r2SCAN meta-GGA predicts that C3 Lu2 Mo2 in C2/m, no. 12 has a C_abs/V of a small sphere in water (400–700 nm) of 14 μm²/μm³ and a C_abs/V of a small sphere in water (700–1350 nm) of 5.9 μm²/μm³.
r2SCAN meta-GGA gives AgAuNb2Se4 in P-3m1 a C_abs/V of a small sphere in water (400–700 nm) of 8.7 μm²/μm³ and a C_abs/V of a small sphere in water (700–1350 nm) of 4.2 μm²/μm³.